Simulation summary

1. SnSi5N8 [Pm], In substituting for Si (site 5 of 5), 1 in 10: HSE06 hybrid DFT calculated widest band gap in the vicinity of the Fermi level 2.869 eV, calculated energy separation between the highest filled and lowest empty states 0.645 eV, total spin magnetic moment of the cell 1 μB, highest spin magnetic moment among all atomic sites 0.494 μB